DFT results

the initial complex formed between W(NH$_2$)$_2$F$_4$ and NH$_3$ in the gas phase before protolytic cleavage to W(NH$_2$)$_3$F$_3$ and HF (total electron spin 0) was studied in ωB97X-D3(BJ), where its H-F bond distance (bond that forms during the reaction) equals 2.21 angstrom and its Mayer bond order (MBO) of the H–F bond created during the reaction equals 0.00.
the reactant complex of the gas-phase protolysis SiF3OH + H2O → SiF2(OH)2 + HF (singlet) was studied in ωB97X-D3(BJ), where its H-F bond distance (bond that forms during the reaction) equals 3.74 angstrom and its Mayer bond order (MBO) of the H–F bond created during the reaction equals 0.00.
the initial complex formed between Zr(NH$_2$)$_2$F$_2$ and NH$_3$ in the gas phase before protolytic cleavage to Zr(NH$_2$)$_3$F and HF (total electron spin 0) was studied in ωB97X-D3(BJ), where its H-F bond distance (bond that forms during the reaction) equals 2.91 angstrom and its Mayer bond order (MBO) of the H–F bond created during the reaction equals 0.00.
the gas-phase reaction MoF$_6$ + HBr → MoBrF$_5$ + HF was studied in ωB97X-D3(BJ), where its H–F internuclear separation for the new bond in the second-listed product equals 0.93 angstrom and its H–F Mayer bond order in the second product (new bond) equals 0.97.
Within ωB97X-D3(BJ), the HfF$_3$I + HI → HfF$_2$I$_2$ + HF protolysis transition state in the gas phase (singlet reaction channel) is found to have a H-F distance (forming bond) of 1.28 angstrom and a MBO of the forming H–F bond of 0.30.
the initial complex formed between TiF$_4$ and CH$_3$CH$_2$OH in the gas phase before protolytic cleavage to Ti(CH$_3$CH$_2$O)F$_3$ and HF (total electron spin 0) was studied in ωB97X-D3(BJ), where its H-F bond distance (bond that forms during the reaction) equals 2.49 angstrom and its Mayer bond order (MBO) of the H–F bond created during the reaction equals 0.00.
Within ωB97X-D3(BJ), the initial complex formed between GaF$_3$ and CH$_3$SH in the gas phase before protolytic cleavage to Ga(CH$_3$S)F$_2$ and HF (total electron spin 0) is found to have a H-F bond distance (bond that forms during the reaction) of 3.05 angstrom and a Mayer bond order (MBO) of the H–F bond created during the reaction of 0.00.